- β-B3Si, neutral Vac_Si defect (site 2 of 2), 32-atom cell, B-rich: PBEsol defect formation energy 3.23 eV
- Sn5O6 in P21/c, monoclinic: r2SCAN+rVV10 calculated widest gap near the Fermi level 1.736 eV, calculated gap between filled and empty levels 1.736 eV
- Bi2Se2Te, I_Se defect (6-fold site) in a sheet, 1 in 14: r2SCAN lattice constant a 4.284 Å, height between the outermost atoms 7.138 Å, mean distance from the doped site to its 6 nearest neighbours 3.336 Å, change in area per atom 2.194 %
- AuAl in Pnma, orthorhombic, (100) surface, 12.4 Å film: r2SCAN mean distance to the nearest neighbour 2.557 Å, distance between the film's outermost nuclei 11.15 Å, shortest distance between two atoms 2.518 Å
- AsNbO4 in P-1, triclinic, neutral Nb_i defect, 36-atom cell: rVV10 net spin moment of the cell 1 μB, largest spin moment on one atom 0.472 μB
- VAl2Cl8 in C2/c, monoclinic, neutral vanadium interstitial, 44-atom cell: rVV10 calculated widest gap near the Fermi level 0.730 eV, calculated gap between filled and empty levels 0.730 eV
- Mo3Ir in Pm-3n, cubic, Pd_Mo defect, 1 in 24: r2SCAN+SOC substitution energy 0.31 eV
- TaV2Ni in Ama2, orthorhombic: r2SCAN mean distance from V to its 14 nearest neighbours 2.782 Å
- CoTeS in P3m1, trigonal: SevenNet-0 (machine-learned potential) (remark: doubtful: it includes the strain energy of another functional's geometry) energy of formation -0.30 eV/atom
- Sc5Bi4Se in I4/mmm, tetragonal, (100) surface, 8.3 Å film: PBEsol calculated band gap 0.00 eV
- In2Al3P3As2 in Cm, (010) surface, 6.1 Å film: SOGGA calculated band gap 0.48 eV
- BaCuMnSe3 in Cmcm, orthorhombic, (110) surface, 3.8 Å film: r2SCAN+SOC largest spin moment on one atom 4.093 μB, largest orbital moment on one atom, in size 0.016 μB